formula; space group; case; functional; remark; result
amorphous Ga-Zn-O with Ga:Zn = 5:1; -; "H atom (neighbours Ga at 1.55 Å (which has 3 O), Ga at 2.17 Å (3 O); nearest O at 2.43 and 2.49 Å; H at 2.13 Å) at an O vacancy holding two H (charge 0; as two H on metals; the missing O was bonded to 3 Ga; nearest metals Ga at 1.7 Å, Ga at 1.9 Å, Ga at 2.3 Å, Ga at 3.3 Å and Ga at 3.4 Å)"; HSE06 on r²SCAN geometries; "such values missed their lab check, which had only other elements; a learned potential made the glass"; "²H quadrupolar coupling constant (C_Q) 0.080 MHz; EFG asymmetry parameter η 0.20"
monoclinic ZrO₂; -; Ag_{Zr}, charge -2, spin 1/2, about C1 symmetry, nucleus: Zr with 7 O at 1.97 to 2.28 Å, 3.84 Å from the atom with the most spin; DD-PBE0 on HSE06 geometries; "hardly checked against measurements for such a metal; the isotropic part lacks core polarization"; ⁹¹Zr anisotropic hyperfine coupling constant b (A∥ = a + 2b) -1.25 MHz
SiH₂Cl–Cl bond-breaking step SiH₂Cl₂* → SiH₂Cl* + Cl* on Si-terminated NiSi₂(111) with 5.2 CH₂CHCH₂ nm⁻² preadsorbed; -; surface cell area 1.15 nm²; r²SCAN+rVV10//rev-vdW-DF2; "the same calculation in rev-vdW-DF2 missed its lab check on clean surfaces' barriers; the layer has a lower arrangement that the search missed; the surface itself rearranges; the layer rearranges into a higher form than its reference, and a lower one may exist; the search may have missed a lower arrangement of the layer; the barrier may be too low, as DFT didn't follow the whole path"; apparent activation barrier, referenced to the gas-phase reactant 1.20 eV
amorphous In-Ga oxide (In:Ga = 1:2); -; "O atom (bonded to 3 Ga; 2.35 Å from the defect) at an O vacancy (charge 0; the missing O was bonded to 2 Ga; nearest metals Ga at 1.6 Å, Ga at 1.7 Å, Ga at 2.6 Å, In at 3.3 Å and In at 3.5 Å)"; LAK on r²SCAN geometries; "such values missed their lab check; a learned potential made the glass"; C_Q (e²qQ/h) of ¹⁷O 3.97 MHz
homogeneous gas-phase protolytic reaction between W(CH₃O)Cl₄ and CH₃OH producing W(CH₃O)₂Cl₃ and HCl; -; -; r²SCAN-D4//ωB97X-D3(BJ); "the same calculation in ωB97M-V missed its lab check on activation energies; the saddle lies below the separated products; strong spin-orbit coupling is left out"; H(TS) − H(separated reactants) at 298 K on the doublet (S = 1/2) surface -33.3 kJ/mol
Ge(100)-(2×1), with one H on each dimer atom; -; etch step (*Ge)2(*GeH)GeH + HCl(g) → (*Ge)2GeHCl + *GeH2 (HCl breaking the Ge-Ge dimer bond), 1.28 nm² cell; transition-state theory on rev-vdW-DF2//r²SCAN+rVV10; "r2SCAN+rVV10 missed its lab check on barriers; a lower path may exist"; "log₁₀ of the surface reaction rate constant k (s⁻¹) from the adsorbed state at 25 °C -8.4; log₁₀ of the surface reaction rate constant k (s⁻¹) from the adsorbed state at 250 °C 0.4"
rutile SnO₂; P4₂/mnm, tetragonal; In_{Sn}–In_{Sn} complex, charge -1, spin 1/2, about Cs symmetry, nucleus: In with 6 O at 2.09 to 2.25 Å, part of the defect, 2.25 Å from the atom with the most spin; DD-PBE0 on HSE06 geometries; -; "NQCC of ¹¹⁵In 146 MHz; spin density integrated over the atom's Voronoi cell -0.004 electrons"
La,F-codoped polar orthorhombic Hf₀.₅Zr₀.₅O₂ (Pca2₁) with La on 3.12% of cation sites and F on 1.56% of anion sites; -; 0 GPa, one Zr₁₆Hf₁₅LaO₆₃F quasirandom supercell, spatially uniform +P to −P switching, tetragonal pathway; PBEsol; "the same calculation in r2SCAN+rVV10 missed its lab check; real films switch at far lower fields"; "intrinsic Ec from the steepest slope of the path (forward) 12.5 MV/cm; intrinsic coercive field from the maximum slope of the switching path, backward 12.7 MV/cm"
otherwise clean 2×2 reconstruction of the GaAs(111)A face; -; "reaction AsH2C(CH3)3(g) + Cl* → AsHC(CH3)3* + HCl(g) (exchange with a surface group; the molecule's H atom bonds to the surface group's Cl atom, and the rest of the molecule stays on the surface) at a surface Ga atom, neighbouring As capped by H, 1.66 nm² simulation cell"; RPBE//r²SCAN+rVV10; "not checked against measurements; the barrier may be largely the molecule's release from another site"; "transition-state energy relative to the adsorbed state 1.36 eV; apparent barrier referenced to separated reactants 1.29 eV; reverse barrier height with respect to the products in their adsorbed state -0.02 eV; overall energy barrier including desorption (largest rise from any state to a later one) 1.38 eV"
amorphous HfO2 with 6.7 OH per nm²; -; "N atom (in C6H17HfN2O; bonded to 2 C and Hf; one of 2 alike) of the adsorbed product of the step O-Hf(NEtMe)3* + H2O → O-Hf(NEtMe)2(OH)* + HNEtMe (earlier: Hf(NEtMe)4 binds at O-H and loses NEtMe as HNEtMe), coverage 0.84 per nm²"; HSE06 ΔSCF on r²SCAN+rVV10 geometries; "not checked against measurements; one small patch, and a learned potential made the glass; the product may have lower forms"; EB(N 1s) − EB(N 1s of N bonded to 2 C and one Hf in gaseous TEMAH) -1.07 eV
SiOₓ glass (x = 1.5, simulated as Si₄₄O₆₆); -; one N2 molecule; transition-state theory on PBE0-D3(BJ) on r²SCAN+rVV10 geometries; "not checked against measurements; the glass is a bond-switching model; uncertain by an order of magnitude or more; a real film may be far more permeable; in some cells the top is approximate, as no saddle converged"; "common logarithm of the infinite-dilution permeability in mol m⁻¹ s⁻¹ Pa⁻¹ at T = 25 °C (median of 5 supercells) -34.0; common logarithm of the infinite-dilution permeability in mol m⁻¹ s⁻¹ Pa⁻¹ at T = 200 °C (median of 5 supercells) -27.2; common logarithm of the infinite-dilution permeability in mol m⁻¹ s⁻¹ Pa⁻¹ at T = 400 °C (median of 5 supercells) -23.6; common logarithm of the infinite-dilution permeability in mol m⁻¹ s⁻¹ Pa⁻¹ at T = 900 °C (median of 5 supercells) -19.9"
α-cristobalite SiO₂(101) with a single-silanol density of 4.9 nm⁻²; -; reaction O-H* + B(NMe2)3 → O-B(NMe2)2* + HNMe2 (first ligand exchange), 1.63 nm² supercell; rev-vdW-DF2//r²SCAN+rVV10; "r2SCAN+rVV10 missed its lab check on barriers; a lower path may exist"; "transition-state energy above the adsorbed reactants 0.47 eV; E(TS) − E(separated reactants) -0.29 eV; back-reaction barrier from the surface-bound products 0.29 eV; overall energy barrier including desorption (largest rise from any state to a subsequent one) 0.47 eV"
heterostructure of monolayer Bi₂Se₃ on polar monolayer α-In₂Se₃; -; (1×1)/(1×1) cell, lattice mismatch taken up by the polar layer, its dipole and fourfold-coordinated side facing Bi₂Se₃; optB86b-vdW; not checked against measurements; ΔV (vacuum above minus vacuum below) 1.104 V
otherwise H-saturated Si(110) surface; -; band of the bend of SiH bonded to Ge and two Si (2 modes per cell) beside the reacting site before the step SiH2Cl2(g) → SiH2Cl* + Cl* (at two bonded surface atoms (bare Ge and bare Ge)), cell area 1.3 nm²; PBEsol; not checked against measurements; out-of-plane IR intensity per cell 1.1 km/mol
Si–Si bond oxidation in Si(SiH₃)(OH)₂-SiH₃ (Si cluster model) by aqueous HO₂⁻; -; 2 additional explicit water molecules, 1 M etchant, stepwise oxidation; DLPNO-CCSD(T)/CBS//B3LYP-D4 plus ωB97M-V/SMD solvation; "this method missed its lab check; the change with temperature is unreliable"; decadic logarithm of the Eyring–Polanyi rate per bond in s⁻¹ at 80 °C with etchant at 1 mol dm⁻³ 8.7
the aqueous cleavage of the Si-H bond of SiH(NH2)2-H (a cluster model of hydrogen-rich nitride or polysilazane) by F⁻; -; 3 further explicit waters, etchant at 1 mol/L, associative path; ωB97M-V/C-PCM//B3LYP-D4; this method missed its lab check; "relative free energy ΔG of the bond-cleaved intermediate Int3 bearing a new group on the centre at 25 °C (separated reactants taken as zero) 23.8 kJ/mol; free-energy change at 25 °C on going from the separated reactants to the fourth transition state (in which Si–N breaks and H is transferred) 36.0 kJ/mol; ΔG of the product complex vs. separated reactants (25 °C) -44.7 kJ/mol"